Computed values

When Co5Pd4Ni [P3m1] (+2% uniaxial strain along [1-100]) is calculated with DFT-LDA, the magnetic moment is 1.07 μB per atom. We ran WC on ScPtCoCu [Pmmm] and found that its magnetic moment is 0.15 μB per atom.